Calculated properties

## (100) tetragonal BiCa<sub>2</sub> surface (space group I4/mmm), t<sub>film</sub> = 12.1 Å
PW91 results
remark: doubtful: it includes the strain energy of another functional's geometry
surface energy: 0.6 J/m2

## TiSb2 (space group I4/mcm), (101) surface, 4.3 Å film
PBEsol results
surface energy: 1.1 J/m2

## (010) monoclinic ZnHgBeTe<sub>3</sub> surface (space group Cm), t<sub>film</sub> = 4.3 Å
PET-OMAD-S (machine-learned potential) results
surface energy: 0.2 J/m2

## NiAs-type NiBi (space group P63/mmc), (11-20) surface, 8.2 Å film
MACE-MPA-0 (machine-learned potential) results
surface energy: 0.8 J/m2